DFT results

According to DFT (r2SCAN), B2 TiRu in Pm-3m (+3.6% biaxial strain in the (111) plane) has a lowest ω$_{opt}$(Γ) (< 0 if imaginary) of 201.2 cm^-1.
According to PET-OMAD-S (machine-learned potential), LiIn5Se8 in F-43m has a lowest ω$_{opt}$(Γ) (< 0 if imaginary) of 33.95 cm^-1.
At the SevenNet-l3i5 (machine-learned potential) level, Sr$_2$Cu$_5$Cd$_5$ in P-6m2 shows a lowest ω$_{opt}$(Γ) (< 0 if imaginary) of 34.56 cm^-1.
At the DFT (LDA) level, NiAs-type nickel(II) telluride ((0001) in-plane biaxial strain of -0.5%) shows a lowest ω$_{opt}$(Γ) (< 0 if imaginary) of 110.0 cm^-1.
According to DFT-PBEsol, AgTlI$_2$ in I4/mcm ((001) biaxial strain, ε$_∥$ = +1%, ε$_⊥$ = 0) has a lowest ω$_{opt}$(Γ) (< 0 if imaginary) of 16.71 cm^-1.
According to PET-MAD-S 1.6 (machine-learned potential), In$_5$PAs$_2$Sb$_2$ in R3m has a lowest ω$_{opt}$(Γ) (< 0 if imaginary) of 28.52 cm^-1.
According to PBE+D3(BJ), InGaSeTe in P-3m1 has a lowest ω$_{opt}$(Γ) (< 0 if imaginary) of 16.69 cm^-1.
At the SevenNet-l3i5 (machine-learned potential) level, Li$_2$AuGa in F-43m shows a lowest ω$_{opt}$(Γ) (< 0 if imaginary) of 97.10 cm^-1.
According to DFT-PBEsol, GaAl3As4 in Amm2 has a lowest ω$_{opt}$(Γ) (< 0 if imaginary) of 62.32 cm^-1.
According to PBE+D3(BJ), Ge$_3$S$_5$Se in P3m1 has a lowest ω$_{opt}$(Γ) (< 0 if imaginary) of 25.02 cm^-1.
At the SevenNet-l3i5 (machine-learned potential) level, ordered In0.5Ga0.5AlO3 in R3 shows a lowest ω$_{opt}$(Γ) (< 0 if imaginary) of 158.4 cm^-1.
According to DFT-PBE, In2GaNAs2 in P3m1 has a lowest ω$_{opt}$(Γ) (< 0 if imaginary) of 27.26 cm^-1.